HSE06 predicts that a near-interface V_O plus F for SiO$_2$ on Si(001) (interface model 3) (0.3 Å from interface 1 on the Si side) (remark: one site in one model; a metastable level; this method missed its lab check) has an E(+1/0) − E$_V$, with E$_V$ of Si of 1.01 eV and an E(0/-1) − E$_V$, with E$_V$ of Si of 0.91 eV.
TASK gives a silicon vacancy close to the Si(001)/HfO$_2$ interface (1.6 Å into the Si from interface 2, the lower (001) face of Si against HfO2, at a site bonded to 4 Si) (remark: one site in one model; includes a wider rearrangement of the stack; a charge may be bound only by the small cell; the same calculation in HSE06 missed its lab check) an E(-1/-2) − E$_V$, with E$_V$ of Si of 0.89 eV.
HISS gives interstitial hydrogen near the HfSiO$_4$/Si(001) heterointerface (0.2 Å inside amorphous HfSiO$_4$ from interface 1 between HfSiO$_4$ and the upper (001) surface of Si, coordinated by 1 Si (q = +1) or 1 Si (q = -1)) (remark: one site in one model; a metastable level in HSE06; its rebonding leaves an atom further out short of a bond; its depth differs with its charge; the same calculation in HSE06 missed its lab check) an E(0/-1) − E$_V$, with E$_V$ of Si of 0.73 eV.